{"compound": "Ni4Ru3", "space_group": "I4/mmm", "method": "r2SCAN meta-GGA", "E_f [eV per atom]": 0.1}
{"compound": "CuCdGaS3", "space_group": "P-4", "method": "r2SCAN meta-GGA", "E_f [eV per atom]": -0.7}
{"compound": "Y2Si3", "space_group": "Imm2", "method": "r2SCAN meta-GGA", "E_f [eV per atom]": -0.7}
{"compound": "B16As8P7N", "space_group": "I-4", "method": "r2SCANh", "E_f [eV per atom]": -0.3}
{"compound": "Y2Ti2O5S2", "space_group": "I4/mmm", "method": "HSE06 hybrid DFT", "E_f [eV per atom]": -3.1}
{"compound": "Nb4O5", "space_group": "Cmmm", "method": "r2SCAN+rVV10", "E_f [eV per atom]": -2.4}
{"compound": "TaNb2O6", "space_group": "P21/c", "method": "r2SCAN meta-GGA", "E_f [eV per atom]": -2.8}
{"compound": "Mg2Rh5SiB2", "space_group": "P4/mbm", "method": "r2SCAN meta-GGA", "E_f [eV per atom]": -0.8}
{"compound": "Cu2HfSn", "space_group": "P63/mmc", "method": "r2SCAN meta-GGA", "E_f [eV per atom]": -0.2}
{"compound": "Ge6SiO8", "space_group": "P63mc", "method": "r2SCAN meta-GGA", "E_f [eV per atom]": -1.5}
{"compound": "Ti4TaC5", "space_group": "I4/m", "method": "r2SCAN meta-GGA", "E_f [eV per atom]": -1.0}
{"compound": "Tl2S3", "space_group": "P61", "method": "r2SCAN meta-GGA", "E_f [eV per atom]": -0.1}